{"formula": "Cu2HgS3SeSi", "sg": "Cm, no. 8", "case": "(010) facet, 15.5 Å thin film", "xc": "HSE12s+SOC", "theoretical band gap [eV]": 1.98}
{"formula": "GaLa2Pt", "sg": "P21/m, no. 11", "case": "(010) facet, 10.8 Å thin film", "xc": "HSE06 hybrid DFT", "theoretical band gap [eV]": 0.00}
{"formula": "Nb2Sn", "sg": "I4/mmm, no. 139", "case": "(001) facet, 4.5 Å thin film", "xc": "r2SCAN meta-GGA", "mean distance to the nearest neighbour [Å]": 2.563, "distance between the film's outermost nuclei [Å]": 2.448, "shortest distance between two atoms [Å]": 2.448}
{"formula": "Ba2ScZrO6", "sg": "Fm-3m", "case": "Hf substituting for Zr, 1 in 4", "xc": "HSE06 hybrid DFT", "density of states within about 0.4 eV of the Fermi level [states/eV per atom]": 0.537}
{"formula": "tetragonal O3SrTi", "case": "magnesium dopant on a strontium site, site fraction 1/8", "xc": "PET-OMat-S (machine-learned potential)", "substitution energy [eV]": 2.70}
{"formula": "MnRhP", "sg": "P-62m", "case": "Cl substituting for P (next to 3 Mn and 6 Rh), 1 in 9", "xc": "HSE06 hybrid DFT", "density of states within about 0.4 eV of the Fermi level [states/eV per atom]": 0.311, "spin polarisation near the Fermi level [%]": 20.01, "net spin moment of the cell [μB]": 35.96, "largest spin moment on one atom [μB]": 4.239}
{"formula": "akimotoite (MgO3Si)", "sg": "R-3, no. 148", "case": "platinum dopant on a silicon site, site fraction 1/8", "xc": "DFT (PBEsol)", "substitution energy [eV]": 7.24}
{"formula": "C2Mn3PtV2", "sg": "Cm, no. 8", "xc": "AM05", "remark": "doubtful", "density of states within about 0.4 eV of the Fermi level [states/eV per atom]": 0.867, "spin polarisation near the Fermi level [%]": 5.08, "largest spin moment on one atom [μB]": 1.814}
{"formula": "Ra2Si", "sg": "Fm-3m", "case": "N substituting for Si, 1 in 8", "xc": "DFT (PBEsol)", "substitution energy [eV]": 1.32}
{"formula": "BiNiO4", "sg": "I41md, no. 109", "case": "(110) facet, 9.5 Å thin film", "xc": "r2SCAN meta-GGA", "mean distance to the nearest neighbour [Å]": 1.911, "distance between the film's outermost nuclei [Å]": 9.035, "shortest distance between two atoms [Å]": 1.821}
{"formula": "AsCo2GaNb2", "sg": "I-42d, no. 122", "xc": "MACE-MPA-0 (machine-learned potential)", "shear modulus (Hill average) [GPa]": 68.10, "Young's modulus (Hill average) [GPa]": 180.7, "elastic constant C11 [GPa]": 273.8, "elastic constant C12 [GPa]": 124.6, "elastic constant C13 [GPa]": 125.3, "elastic constant C33 [GPa]": 265.8}
{"formula": "MgN2V", "sg": "R-3m, no. 166", "case": "(11-20) facet, 4.3 Å thin film", "xc": "r²SCAN+D3(BJ)-ATM", "electron affinity [eV]": 3.67}
{"formula": "ZnGa2SSe3", "sg": "P1", "case": "neutral Se vacancy (site 2 of 3), 35-atom cell", "xc": "PBE0-1/3", "theoretical widest gap near the Fermi level [eV]": 3.775, "theoretical gap between filled and empty levels [eV]": 3.775}
{"formula": "K4HClBr2", "sg": "P2/m", "case": "Se substituting for Cl, 1 in 4", "xc": "HSE06 hybrid DFT", "theoretical widest gap near the Fermi level [eV]": 3.565, "theoretical gap between filled and empty levels [eV]": 1.136, "net spin moment of the cell [μB]": 1}
{"formula": "Al8IrNi2Rh4Ru", "sg": "Imm2, no. 44", "xc": "MACE-MPA-0 (machine-learned potential)", "shear modulus (Hill average) [GPa]": 95.39, "Young's modulus (Hill average) [GPa]": 246.9, "highest zone-centre vibration of the computed cell [cm⁻¹]": 388.9, "energy of mixing from RuRh2NiAl4 and IrRh2NiAl4 in the Amm2 structure [meV/atom]": -2.327, "Poisson's ratio (Hill average)": 0.294, "longitudinal speed of sound in a polycrystal [km/s]": 6.342}
{"formula": "Sc4ZnZr", "sg": "P4/mmm, no. 123", "case": "silver dopant on a zinc site, site fraction 1/4", "xc": "DFT (PBEsol)", "density of states within about 0.4 eV of the Fermi level [states/eV per atom]": 1.356}